r²SCAN gives inverse spinel TiCo2O4 (#74) a magnetization M of 0.0 Bohr magnetons per atom.

GGA-PBEsol predicts that intermetallic Fe2CoPt2Ni3 (#25) has a magnetization M of 1.3 Bohr magnetons per atom.

GGA-PBEsol predicts that Re2K3OBr10 (#139) (under uniaxial strain of -1% in the [001] direction) has a magnetization M of 0.2 Bohr magnetons per atom.

GGA-PBE gives B2 MnNi (#221) a magnetization M of 2.2 Bohr magnetons per atom.